At the r²SCAN+rVV10 level, the reaction O-H* + SiH2I2 → O-SiH2I* + HI (first ligand exchange) on a-SiO₂ with 4.1 OH/nm² (1.45 nm² supercell) (remark: one patch of a glass that a learned potential made) shows a ZPE contribution to the surface reaction barrier E_a, referenced to the adsorbed reactant of -0.01 eV, a ZPE(TS) − ZPE(separated reactants) of 0.00 eV, a zero-point energy correction to the adsorption energy before reaction of 0.01 eV and a ZPE(separated products) − ZPE(separated reactants) of -0.13 eV.